Computed values

Compound & Symmetry & System & Theory & Remark & Result \\
\hline
SnGe4 & Imma & Ga substituting for Sn, 1 in 6 & PBEsol & - & electronic DOS in a window of about ±0.4 eV centered on the Fermi energy 0.128 states/eV per atom \\
titanium(IV) sulfide & - & point defect Ta$_{Ti}$ in a sheet, 11.1% Ta & r2SCAN & - & distance between the outermost atomic planes 2.858 Å; average distance from the dopant site to its 6 nearest neighbors 2.445 Å; per-atom area change ΔA/A$_0$ -0.274 % \\
CuAg$_2$Mg(110) surface & Fm$\bar{3}$m, cubic & 6.7 Å film & r2SCAN & - & mean nearest-neighbour distance 2.687 Å; separation of the film's two opposite outermost atomic planes 4.827 Å; minimum distance between any two atoms 2.647 Å \\
MnGaGe & P4/nmm & In substituting for Ge, 1 in 8 & BEEF-vdW & - & electronic DOS in a window of about ±0.4 eV centered on the Fermi energy 0.572 states/eV per atom; spin polarization near the Fermi level 1.25 %; highest spin magnetic moment among all atomic sites 2.495 μB \\
InAl$_2$YN$_4$ & P2/m, monoclinic & - & evGW0@PBEsol & - & calculated E$_{gap}$ 2.37 eV \\
Ni$_5$Si & Cmmm, orthorhombic & neutral point defect v$_{Ni}$ (site 2 of 3), 36-atom cell & HSE06 & doubtful & net magnetic moment of the simulation cell (spin only) 16.86 μB \\
Zn$_2$Mg$_3$SSe$_4$ & C2, monoclinic & - & AK13 & - & harmonic mean of the directional hole effective masses 0.707 m0 \\
NbTaHfC$_3$ & P3m1, trigonal & neutral point defect O$_{i}$, 48-atom cell, from the pure elements & optPBE-vdW & doubtful: it includes the strain energy of another functional's geometry & formation enthalpy 0.60 eV \\
Mo$_3$VN$_4$ & P$\bar{6}$m2, hexagonal & neutral point defect Va$_{N}$ (next to 3 Mo and 3 V), 32-atom cell, from the pure elements & LDA & doubtful: it includes the strain energy of another functional's geometry & formation enthalpy 3.42 eV \\
SnNiSc(110) surface & F$\bar{4}$3m, cubic & 10.8 Å film & PBEsol & - & work function Φ 3.92 eV \\
O1-nickel(IV) oxide & P$\bar{3}$m1, trigonal & - & HSE06+D3(BJ) & - & calculated largest energy gap near the Fermi level 2.473 eV; calculated HOMO-LUMO gap 2.473 eV \\
CdInSbSe & - & (11-20) film, about 9 Å thick (on the ordered crystal's own axes), with As for the outermost Sb & r2SCAN & - & VBM depth below vacuum 5.43 eV \\
full-Heusler SnNi$_2$Hf & - & point defect Ta$_{Hf}$, 1 in 8 & r2SCAN & - & electronic DOS in a window of about ±0.4 eV centered on the Fermi energy 0.464 states/eV per atom \\
Ta3Nb2Au & P4/mmm & neutral Nb-on-Au antisite, 24-atom cell & TPSS & - & electronic DOS in a window of about ±0.4 eV centered on the Fermi energy 0.934 states/eV per atom \\
In$_2$Ag$_2$Se$_3$Te & C2, monoclinic & point defect Br$_{Te}$, 1 in 4 & r2SCAN & - & energy of substitution 0.26 eV \\
AgNa$_4$Cl$_5$(11$\bar{2}$0) surface & R$\bar{3}$m, rhombohedral & 5.9 Å film & HSE12 & - & VBM depth below vacuum 6.27 eV \\